First-principles data

crystal	system	method	remark	result
(0001) face of beta-Si3N4 bearing 6.0 NH2 and 6.0 NH species per square nanometre	surface N atom (bonded to 2 Si, and to Hf of the adsorbate; 1.5 Å below the adsorbate-free surface's top heavy atom) beside the adsorbed product of the step N-H* + N-Hf(NH2)3* → (N)2Hf(NH2)2* + NH3 (earlier: HfCl4 binds at N-H and loses Cl as HCl, then NH3 replaces the grafted group's Cl with NH2, releasing HCl (three times)), coverage 0.67 per nm²	r2SCAN ΔSCF on r2SCAN+rVV10 geometries	its lab check passed, but had no case like this; the product may have lower forms	core-level N 1s binding energy (from the vacuum level of the adsorbate-free surface, calibrated to one measured line) 399.59 eV; core-level N 1s binding-energy shift (relative to the substrate's own line) -0.83 eV; initial-state part of the N 1s shift (relative to the substrate's own line) -0.80 eV; final-state (screening) part of the N 1s shift (relative to the substrate's own line) -0.03 eV
amorphous SiO2 with 4.1 OH per nm²	N atom (in C8H25N4Sn; bonded to H, 2 C and Sn) of reacted Sn(NMe2)4 (turned into C8H25N4Sn (with H from the slab, on O)), coverage 0.69 per nm²	PBEsol ΔSCF on r2SCAN+rVV10 geometries	its lab check passed, but had no case like this; one small patch, and a learned potential made the glass; the surface is metastable, as it has a lower form; other products may be lower	core-level N 1s binding energy (from the vacuum level of the adsorbate-free surface, calibrated to one measured line) 405.82 eV